DFT results

formula  space group  case  method  theoretical smallest direct gap [eV]
ordered Mg₀.₇₅Zn₀.₂₅O  R3̄m, No. 166  -1.5% uniaxial strain along [0001]  DD-r2SCANH  6.914
RbCsMgBrCl₃  I4mm, No. 107  -  DD-r2SCANH  7.898
BeZn₃S₄  P4̄3m, No. 215  +1.6% uniaxial strain along [001], other dimensions held  GGA-PBEsol  2.674
YIn₂ScO₆  P1, No. 1  on the lattice of La2YScO6  M08-HX  6.005
Ca3PBr3  Pm-3m  on the lattice of Ca3AsBr3  DD-r2SCANH  3.250
ZnInAlS₄  I4̄, No. 82  +3% biaxial strain in the (100) plane  DD-RSH-CAM  3.767
SrCa₂SSe₂  Immm, No. 71  -  GGA-PBEsol  2.553
InAlPSb  Pmm2, No. 25  -  LMBJ  0.795